Task: estimate the r²SCAN result for the 24 Zn atoms in amorphous In-Zn-O with In:Zn = 2:1 (pristine, quenched model 1) (remark: not checked against measurements; a learned potential made the glass).
Answer: average initial-state chemical shift in Zn 1s binding energy for the 18 sites that are 4-fold coordinated by oxygen, referenced to the mean over all zinc sites 0.12 eV and average initial-state chemical shift in Zn 1s binding energy for the 6 sites that are 5-fold coordinated by oxygen, referenced to the mean over all zinc sites -0.36 eV

Q: What does r²SCAN give for the 48 Zn atoms in amorphous In-Zn-O with In:Zn = 1:2 (pristine, quenched model 1) (remark: not checked against measurements; a learned potential made the glass)?
A: The average initial-state chemical shift in Zn 1s binding energy for the 39 sites that are 4-fold coordinated by oxygen, referenced to the mean over all zinc sites is 0.03 eV and the average initial-state chemical shift in Zn 1s binding energy for the 8 sites that are 5-fold coordinated by oxygen, referenced to the mean over all zinc sites is -0.19 eV.

Q: What does r²SCAN give for the 24 Zn atoms in amorphous InGaZnO4 of low density (4.75 g/cm³) (defect-free, quenched sample 1) (remark: not checked against measurements; a learned potential made the glass)?
A: The average initial-state chemical shift in Zn 1s binding energy for the 4 sites that are 3-fold coordinated by oxygen, referenced to the mean over all zinc sites is 0.50 eV and the average initial-state chemical shift in Zn 1s binding energy for the 19 sites that are 4-fold coordinated by oxygen, referenced to the mean over all zinc sites is -0.08 eV.